Simulation summary

[DFT (r2SCAN)] monoclinic Ga2O3, complex formed by a beryllium-on-gallium substitution and an aluminum-on-gallium substitution (Be_Ga–Al_Ga), defect charge -1, Ga sites with CN = 6 (host Ga–O 1.94–2.07 Å) and CN = 4 (host Ga–O 1.84–1.87 Å): Bader charge of one Ga atom 4.1 Å from the defect center = 1.99 e